Computed values

With harmonic transition-state theory on RPBE//rev-vdW-DF2, we obtain for NO_ads → N_ads + O_ads on CoAl(110), Al/Co-terminated a log10 of the forward rate constant in s⁻¹ (200 °C) of 6.5, a log10 of the forward rate constant in s⁻¹ (300 °C) of 7.6, a log10 of the forward rate constant in s⁻¹ (400 °C) of 8.3 and a log10 of the backward rate constant in s⁻¹ (300 °C, per site at unit coverages) of -6.9.

Calculations on AlH(N(CH3)3)* → AlH* + N(CH3)3* on Al/Rh-terminated RhAl(110) with harmonic transition-state theory on rev-vdW-DF2 (remark: this method missed its lab check on barriers; further bonds break past the saddle) yield a log10 of the forward rate constant in s⁻¹ (200 °C) of 2.3, a log10 of the forward rate constant in s⁻¹ (300 °C) of 4.4, a log10 of the forward rate constant in s⁻¹ (400 °C) of 5.9 and a log10 of the backward rate constant in s⁻¹ (300 °C, per site at unit coverages) of 6.6.

With harmonic transition-state theory on rev-vdW-DF2, we obtain for the surface reaction BCl3_ads → BCl2_ads + Cl_ads on single-crystal Co(0001) (remark: this method missed its lab check on barriers) a log10 of the forward rate constant in s⁻¹ (200 °C) of 12.1, a log10 of the forward rate constant in s⁻¹ (300 °C) of 12.2, a log10 of the forward rate constant in s⁻¹ (400 °C) of 12.3, a log10 of the backward rate constant in s⁻¹ (300 °C, per site at unit coverages) of 7.1 and a log10 of the reaction probability per collision from the gas (300 °C) of 0.0.

With harmonic transition-state theory on RPBE//rev-vdW-DF2, we obtain for cyclo[CCCH2CCHCHCHCH]* → CH2CCHCHCHCHCC* on Si-terminated PtSi(011) (b < a < c) a log10 of the forward rate constant in s⁻¹ (200 °C) of 13.0, a log10 of the forward rate constant in s⁻¹ (300 °C) of 13.1, a log10 of the forward rate constant in s⁻¹ (400 °C) of 13.1 and a log10 of the backward rate constant in s⁻¹ (300 °C) of 3.9.